Calculations on Ag3AsO4 (space group P-43n) with rev-vdW-DF2 yield a density of states within about 0.4 eV of the Fermi level of 0.316 states/eV per atom.

Calculations on InGaAlP<sub>3</sub> (space group Cmc2<sub>1</sub>) with DFT-PBEsol yield a mean electron effective mass of 0.20 m_e.